r2SCAN predicts that Mn7Pd9(101) surface (I4/mmm) (terminated by 2 Mn, with 2 Pd beneath) has a work function of 4.10 eV.
r2SCAN gives a (11-20) slab of YCo(CN)6 (yttrium hexacyanocobaltate) (P63/mmc) (terminated by 2 C, with 2 N and YCoC2N2 beneath) a work function of 4.26 eV.
r2SCAN predicts that YAuAl3(101) surface (I4mm) (terminated by half a layer of Y, with Al beneath) has a work function of 3.64 eV.
r2SCAN gives TiNbGaC(0001) surface (P-6m2) (Ti-terminated, with C beneath) a work function of 4.53 eV.
r2SCAN predicts that Y3Co2Ge3(100) surface (Cmcm) (Y3Co2Ge3-terminated, with Y3Co2Ge3 beneath) has a work function of 3.87 eV.
r2SCAN gives GdAl3(01-12) surface (R-3m) (terminated by 2 Al, with GdAl beneath) a work function of 4.12 eV.
r2SCAN gives the (0001) surface of Ta2V3Si (P63/mmc) (ending in Ta over Si) a work function of 4.36 eV.
r2SCAN predicts that Ca2Pd2Ag(001) surface (Immm) (Ca-terminated, with Pd2Ag beneath) has a work function of 2.24 eV.